DFT results

Compound & Symmetry & Case & Functional & Remark & Formation energy E_f [eV] \\
\hline
NbMoS2Se2 & P-1 & neutral Nb vacancy, 24-atom cell, from the pure elements & optB88-vdW & doubtful: it includes the strain energy of another functional's geometry & 5.3 \\
Ag3BaSb2 & P-1 & neutral Ag monovacancy (V(Ag)) (next to 7 Ag and 3 Sb), 24-atom supercell, referenced to the pure elements & MACE-MPA-0 (machine-learned potential) & - & 0.2 \\
Ga2MnWO8 & Cmmm & neutral H interstitial, 24-atom cell, from the pure elements & LDA & doubtful: it includes the strain energy of another functional's geometry & -0.9 \\
NbNiSi2 & P4/nmm & neutral Si-on-Nb antisite (Si(Nb)), 32-atom supercell, referenced to the pure elements & PET-OMat-S (machine-learned potential) & - & 4.1 \\